- SiGe (F-43m) with B on 1.56% of the Si sites (3.7×10²⁰ cm⁻³), ordered alloy, periodic array of neutral dopants, at the undoped r2SCAN lattice, no spin-orbit coupling: TASK on r²SCAN geometries (remark: not checked against measurements) free holes per dopant 1
- P-4m2 Si3Ge doped with 1.5×10²¹ cm⁻³ Ga (4.17% of the Si sites), ordered alloy, periodic array of neutral dopants, site beside 2 Si and 2 Ge, at the undoped r2SCAN lattice, site symmetry mm2, no spin-orbit coupling: LAK on r²SCAN geometries (remark: not checked against measurements; another form is close in energy, and other methods may prefer it) free holes per dopant 1
- SiGe (F-43m) with Tl on 3.12% of the Ge sites (7.3×10²⁰ cm⁻³), ordered alloy, periodic array of neutral dopants, at the undoped r2SCAN lattice, no spin-orbit coupling: LAK on r²SCAN geometries (remark: not checked against measurements) free holes per dopant 1
- SiGe (space group F-43m) doped with 7.3×10²⁰ cm⁻³ B occupying 3.12% of the Ge sublattice, ordered alloy, periodic array of neutral dopants, at the undoped r2SCAN lattice, no spin-orbit coupling: LAK on r²SCAN geometries (remark: not checked against measurements) free holes per dopant 1
- Si3Ge (P-4m2) with a substitutional Ga concentration of 3.8×10²⁰/cm³ (1.04% of Si lattice sites), ordered alloy, periodic array of neutral dopants, site beside 2 Si and 2 Ge, at the undoped r2SCAN lattice, site symmetry mm2, no spin-orbit coupling: TASK on r²SCAN geometries (remark: not checked against measurements; another form is close in energy, and other methods may prefer it) free holes per dopant 1
- Si (Fd-3m) with In on 0.463% of the Si sites (2.3×10²⁰ cm⁻³), periodic array of neutral dopants, at the undoped r2SCAN lattice, no spin-orbit coupling: TASK on r²SCAN geometries (remark: not checked against measurements) free holes per dopant 1
- Ta-doped 2H-MoS2 (P63/mmc, 12.5% of Mo sites substituted, 2.3×10²¹ cm⁻³), bulk layered crystal, periodic array of neutral dopants, at the undoped r2SCAN+rVV10 lattice, no spin-orbit coupling: r²SCAN on r²SCAN+rVV10 geometries (remark: not checked against measurements) free holes per dopant 1
- InP (F-43m) with Mg on 6.25% of the In sites (1.2×10²¹ cm⁻³), periodic array of neutral dopants, at the undoped r2SCAN+rVV10 lattice, no spin-orbit coupling: LAK on r²SCAN geometries (remark: not checked against measurements) free holes per dopant 1
- GaAs (F-43m) with Ge on 3.12% of the As sites (6.9×10²⁰ cm⁻³), periodic array of neutral dopants, at the undoped r2SCAN lattice, no spin-orbit coupling: HSE06 on r²SCAN geometries (remark: not checked against measurements) free holes per dopant 1, calculated forbidden energy gap of the dopant-free host 1.304 eV
- Si3Ge (P-4m2) with a substitutional Al concentration of 1.9×10²⁰/cm³ (1.56% of Ge lattice sites), ordered alloy, periodic array of neutral dopants, at the undoped r2SCAN lattice, no spin-orbit coupling: TASK on r²SCAN geometries (remark: not checked against measurements) free holes per dopant 1
- InP (F-43m) with C on 6.25% of the P sites (1.2×10²¹ cm⁻³), periodic array of neutral dopants, at the undoped r2SCAN+rVV10 lattice, no spin-orbit coupling: DFT-r2SCAN (remark: not checked against measurements) free holes per dopant 1
- GaAs (space group F-43m) doped with 3.4×10²⁰ cm⁻³ Zn occupying 1.56% of the Ga sublattice, periodic array of neutral dopants, at the undoped r2SCAN lattice, no spin-orbit coupling: TASK on r²SCAN geometries (remark: not checked against measurements) free holes per dopant 1
- niobium-doped 2H-WS2 (P63/mmc) at a doping level of 3.7×10²⁰ atoms/cm³ (2% W-site substitution), bulk layered crystal, periodic array of neutral dopants, at the undoped r2SCAN+rVV10 lattice, no spin-orbit coupling: TASK on r²SCAN+rVV10 geometries (remark: not checked against measurements) free holes per dopant 1
- GaAs (space group F-43m) doped with 6.9×10²⁰ cm⁻³ Si occupying 3.12% of the As sublattice, periodic array of neutral dopants, at the undoped r2SCAN lattice, no spin-orbit coupling: DFT-r2SCAN (remark: not checked against measurements) free holes per dopant 1
- Nb-doped 2H-MoSe2 (P63/mmc, 12.5% of Mo sites substituted, 2.0×10²¹ cm⁻³), bulk layered crystal, periodic array of neutral dopants, at the undoped r2SCAN+rVV10 lattice, no spin-orbit coupling: TASK on r²SCAN+rVV10 geometries (remark: not checked against measurements) free holes per dopant 1
- vanadium-doped 2H-MoSe2 (P63/mmc) at a doping level of 5.0×10²⁰ atoms/cm³ (3.12% Mo-site substitution), bulk layered crystal, periodic array of neutral dopants, at the undoped r2SCAN+rVV10 lattice, no spin-orbit coupling: r²SCAN on r²SCAN+rVV10 geometries (remark: not checked against measurements) free holes per dopant 1
- 7.6×10²⁰ cm⁻³ Al-doped SiC (polytype 3C, F-43m, Si-site dopant fraction 1.56%), periodic array of neutral dopants, at the undoped r2SCAN lattice, no spin-orbit coupling: HSE06 on r²SCAN geometries (remark: not checked against measurements) free holes per dopant 1, calculated forbidden energy gap of the dopant-free host 2.223 eV
- Si3Ge (P-4m2) with a substitutional B concentration of 2.5×10²⁰/cm³ (2.08% of Ge lattice sites), ordered alloy, periodic array of neutral dopants, at the undoped r2SCAN lattice, no spin-orbit coupling: LAK on r²SCAN geometries (remark: not checked against measurements) free holes per dopant 1
- tantalum-doped 2H-WS2 (P63/mmc) at a doping level of 5.7×10²⁰ atoms/cm³ (3.12% W-site substitution), bulk layered crystal, periodic array of neutral dopants, at the undoped r2SCAN+rVV10 lattice, no spin-orbit coupling: LAK on r²SCAN+rVV10 geometries (remark: not checked against measurements) free holes per dopant 1
- SiGe (space group F-43m) doped with 7.3×10²⁰ cm⁻³ Al occupying 3.12% of the Si sublattice, ordered alloy, periodic array of neutral dopants, at the undoped r2SCAN lattice, no spin-orbit coupling: TASK on r²SCAN geometries (remark: not checked against measurements) free holes per dopant 1
- InAs (F-43m) with Cd on 6.25% of the In sites (1.1×10²¹ cm⁻³), periodic array of neutral dopants, at the undoped r2SCAN+rVV10 lattice, no spin-orbit coupling: HSE06 on r²SCAN geometries (remark: not checked against measurements) free holes per dopant 1, calculated forbidden energy gap of the dopant-free host 0.377 eV
- c-Si (Fd-3m) at a substitutional Ga doping level of 2.3×10²⁰ cm⁻³ (atomic fraction 0.463%), periodic array of neutral dopants, at the undoped r2SCAN lattice, no spin-orbit coupling: DFT-r2SCAN (remark: not checked against measurements) free holes per dopant 1
- SiC (polytype 3C, space group F-43m, dopant In, Si-site dopant occupancy 6.25%, concentration 3.0×10²¹ cm⁻³), periodic array of neutral dopants, at the undoped r2SCAN lattice, no spin-orbit coupling: DFT-r2SCAN (remark: not checked against measurements; one dopant per cell can't show mixed charge states) free holes per dopant 1
- SiGe (space group F-43m) doped with 2.2×10²⁰ cm⁻³ Ga occupying 0.926% of the Ge sublattice, ordered alloy, periodic array of neutral dopants, at the undoped r2SCAN lattice, no spin-orbit coupling: TASK on r²SCAN geometries (remark: not checked against measurements) free holes per dopant 1